First-principles data

We ran r²SCAN on the (100) Zr4Ag3 surface in I4/mmm, #139 (5.0 Å slab) and found that its density of states within about 0.2 eV of the Fermi energy is 1.205 states/eV per atom. We ran HSE on HfTaC2 in P4/nmm, #129 and found that its density of states within about 0.2 eV of the Fermi energy is 0.213 states/eV per atom. When the (100) surface of Ti4VGa3 in I4/mcm (10.0 Å film) is calculated with r²SCAN (remark: doubtful), the density of states within about 0.2 eV of the Fermi energy is 0.682 states/eV per atom, the spin polarization near E_F is 3.52 % and the largest atomic spin magnetic moment is 1.215 μB. We ran HSE on the (101) SrMgZn surface in P4/nmm, #129 (7.9 Å slab) and found that its density of states within about 0.2 eV of the Fermi energy is 0.606 states/eV per atom. When the (001) La2Au surface in Pnma, #62 (9.4 Å slab) is calculated with HSE, the density of states within about 0.2 eV of the Fermi energy is 0.939 states/eV per atom. When Ag4Al3 in I4/mmm, #139 is calculated with LDA (VWN) (remark: doubtful), the density of states within about 0.2 eV of the Fermi energy is 0.272 states/eV per atom. We ran r²SCAN on the (11-20) Rh2Zn4GeSi surface in P-6m2, #187 (8.1 Å slab) (remark: doubtful: the cells may differ in a second way, such as a distortion that only some of them made, so their differences needn't come from the stated change) and found that its density of states within about 0.2 eV of the Fermi energy is 0.259 states/eV per atom. We ran HSE on the (001) surface of Y2Ge3 in Immm (8.3 Å film) and found that its density of states within about 0.2 eV of the Fermi energy is 0.452 states/eV per atom. We ran GGA-PBEsol on the (010) surface of La3Pt2NiZnSn2 in Amm2 (12.9 Å film) and found that its density of states within about 0.2 eV of the Fermi energy is 0.724 states/eV per atom. When Ta2WMn in Fm-3m is calculated with HSE, the density of states within about 0.2 eV of the Fermi energy is 0.692 states/eV per atom and the Fermi-surface average of v_F is 4.798 10⁵ m/s. When L12 PtNi3 in Pm-3m, #221 is calculated with PBEsol+SOC, the density of states within about 0.2 eV of the Fermi energy is 1.673 states/eV per atom, the largest atomic spin magnetic moment is 0.635 μB and the magnitude of the largest atomic orbital magnetic moment is 0.096 μB. When the (100) SrRhSn surface in P4/nmm, #129 (6.7 Å slab) is calculated with HSE, the density of states within about 0.2 eV of the Fermi energy is 0.448 states/eV per atom.